* TiHfCSi (space group R3m): GGA-PBEsol theoretical energy band gap 0.00 eV
* ordered Ge0.5Si0.5O2 (space group C2), +1.5% biaxial strain in the (001) plane: GGA-PBEsol cell parameter a 9.044 Å, unit-cell edge length b 5.111 Å, c 8.393 Å, D_calc 2.820 g/cm³, mean nearest-neighbor separation 1.688 Å, min. Ge–1NN distance 1.758 Å
* CaYAl8 (space group Cmmm): DFT-LDA theoretical energy band gap 0.00 eV
* LiMg (space group P-6m2): GGA-PBE V/N 21.3 Å³/atom
* hcp thulium: GGA-PBE (remark: doubtful: the result may have an error that comes from the set-up or the analysis) DOS within ~0.2 eV of EF 10.67 states/eV per atom, average band velocity magnitude at EF 0.351 10⁵ m/s, spin polarisation in the vicinity of the Fermi level -92.40 %
* 2H-copper indium oxide (space group P63/mmc), -1.2% biaxial strain in the (0001) plane: MACE-MPA-0 (machine-learned potential) min. optical phonon freq. at Γ (imag. as negative) 32.30 1/cm
* zinc-blende aluminium arsenide (space group F-43m): DFT-LDA K0 76 GPa; vs experimental value: bulk modulus 77 GPa (zincblende)
* GeSi2N4 (space group Pm), +1% uniaxial strain along [100]: HSE06@PBE theoretical energy band gap 4.96 eV